DFT results

## barium calcium zinc arsenide BaCaZnAs2 in Cmc21, #36
DFT-r2SCAN results
na: 3.120
refractive index for light polarized along the b axis: 3.107
refractive index for light polarized along the c axis: 3.078

## lithium tantalum oxide Li3TaO4 in Pmn21, #31
DFT-r2SCAN results
na: 1.719
refractive index for light polarized along the b axis: 1.700
refractive index for light polarized along the c axis: 1.756

## MgGa2TeSe3 in P1, #1
DFT-r2SCAN results
refractive index for light polarized at θ = 80° from z and φ = −47° from x: 2.496
refractive index for light polarized at θ = 79° from z and φ = 46° from x: 2.511
refractive index for light polarized at θ = 15° from z and φ = −179° from x: 2.577

## tantalum oxide Ta2O5 in Cm, #8
DFT-r2SCAN results
refractive index for light polarized at θ = 51° from z and φ = 0° from x: 2.104
refractive index for light polarized along the b axis: 2.185
refractive index for light polarized at θ = 39° from z and φ = 180° from x: 2.300
observed: Ta2O5 (phase not stated): refractive index 2.27 (at 488 nm)

## magnesium sulfide MgS in R3m, #160
DFT-r2SCAN results
refractive index for light polarized perpendicular to the c axis: 1.933
refractive index for light polarized along the c axis: 1.950
observed: MgS (Fm-3m): refractive index 2.268 (at 589 nm, 298 K)

## ZnGa2Se2S2 in P1
DFT-r2SCAN results
refractive index for light polarized at θ = 80° from z and φ = −177° from x: 2.450
refractive index for light polarized at θ = 77° from z and φ = 91° from x: 2.466
refractive index for light polarized at θ = 17° from z and φ = −50° from x: 2.499

## barium vanadium fluoride BaV2F12 in C2, #5
r2SCAN and r2SCAN+rVV10 results
refractive index for light polarized at θ = 22° from z and φ = 0° from x: 1.578
refractive index for light polarized at θ = 68° from z and φ = 180° from x: 1.581
refractive index for light polarized along the b axis: 1.585

## SbSeS5 in P1
r2SCAN and r2SCAN+rVV10 results
refractive index for light polarized at θ = 80° from z and φ = −129° from x: 2.250
refractive index for light polarized at θ = 17° from z and φ = 105° from x: 2.432
refractive index for light polarized at θ = 76° from z and φ = −37° from x: 2.516

## HgIn4P4S in R3m, #160
r2SCAN and r2SCAN+rVV10 results
refractive index for light polarized perpendicular to the c axis: 3.065
refractive index for light polarized along the c axis: 3.108

## CaYAsSe in R3m, #160
DFT-r2SCAN results
refractive index for light polarized perpendicular to the c axis: 2.944
refractive index for light polarized along the c axis: 2.738

## BPS4 in I222
r2SCAN and r2SCAN+rVV10 results
na: 2.405
refractive index for light polarized along the b axis: 1.891
refractive index for light polarized along the c axis: 1.961

## Bi3AlS6 in Cmc21
DFT-r2SCAN results
na: 3.307
refractive index for light polarized along the b axis: 3.219
refractive index for light polarized along the c axis: 3.232

## ScAs3O9 in Cc, #9
DFT-r2SCAN results
refractive index for light polarized at θ = 20° from z and φ = 0° from x: 1.720
refractive index for light polarized along the b axis: 1.735
refractive index for light polarized at θ = 70° from z and φ = 180° from x: 1.750

## BeS in P63mc
DFT-r2SCAN results
refractive index for light polarized perpendicular to the c axis: 2.223
refractive index for light polarized along the c axis: 2.225

## Cd3Te2Se in Cc
r2SCAN and r2SCAN+rVV10 results
refractive index for light polarized along the b axis: 2.687
refractive index for light polarized at θ = 48° from z and φ = 0° from x: 2.690
refractive index for light polarized at θ = 42° from z and φ = 180° from x: 2.695

## barium lanthanum indium sulfide Ba2LaInS5 in Cmc21, #36
r2SCAN and r2SCAN+rVV10 results
na: 2.372
refractive index for light polarized along the b axis: 2.327
refractive index for light polarized along the c axis: 2.297

## BaAsSe2 in C2, #5
r2SCAN and r2SCAN+rVV10 results
refractive index for light polarized at θ = 5° from z and φ = 0° from x: 2.408
refractive index for light polarized along the b axis: 2.448
refractive index for light polarized at θ = 85° from z and φ = 180° from x: 3.049

## AgAlGeSe4 in I-4, #82
r2SCAN and r2SCAN+rVV10 results
refractive index for light polarized perpendicular to the c axis: 2.558
refractive index for light polarized along the c axis: 2.591

## C8H20BNaO4 in P21212
DFT-r2SCAN results
na: 1.469
refractive index for light polarized along the b axis: 1.466
refractive index for light polarized along the c axis: 1.432

## CdSe in R3m
DFT-r2SCAN results
refractive index for light polarized perpendicular to the c axis: 2.529
refractive index for light polarized along the c axis: 2.539
observed: CdSe (P63mc): refractive index 2.43 (single crystal, at 10600 nm, in the basal plane, 293 K); CdSe (wurtzite, P63mc): refractive index 2.5 (along c, 298 K, average between LO phonon and gap (n infinity))

## barium bismuth aluminum sulfide Ba2BiAlS5 in Cmc21, #36
DFT-r2SCAN results
na: 2.528
refractive index for light polarized along the b axis: 2.382
refractive index for light polarized along the c axis: 2.308

## Ag2AlAsS4 in P1
DFT-r2SCAN results
refractive index for light polarized at θ = 80° from z and φ = 174° from x: 2.494
refractive index for light polarized at θ = 82° from z and φ = 83° from x: 2.599
refractive index for light polarized at θ = 12° from z and φ = −45° from x: 2.641

## ordered Cd0.5Zn0.5Te in P3m1, #156
DFT-r2SCAN results
refractive index for light polarized perpendicular to the c axis: 2.728
refractive index for light polarized along the c axis: 2.774

## GaTiSbO6 in P42nm, #102
DFT-r2SCAN results
refractive index for light polarized perpendicular to the c axis: 2.167
refractive index for light polarized along the c axis: 2.315